r2SCAN meta-GGA gives zirconium dibromide in C2/m, #12 an optical permittivity ε_opt of 10.57.
DFT-LDA predicts that LiFeP in P4/nmm, #129 has an absorption length at 30.4 nm (TDDFT) of 54.0 nm, an absorption length at 58.4 nm (TDDFT) of 17.3 nm, a TDDFT reflectance at 30.4 nm of 0.21 %, a TDDFT reflectance at 58.4 nm of 9.4 % and a ratio of the absorption depth at 30.4 nm to that at 58.4 nm of 3.1.
r²SCAN+rVV10 gives BaHo2S4 in Pnma a volume per atom of 25 Å³ per atom.
the static χ⁽²⁾, static, by perturbation theory predicts that BaSi2O4(OH)2·2H2O in P21/c has a zero-frequency NLO coefficient d for co-polarized fields, maximized over direction of 0.00 pm/V and a static Kurtz–Perry coefficient d_KP of 0.00 pm/V.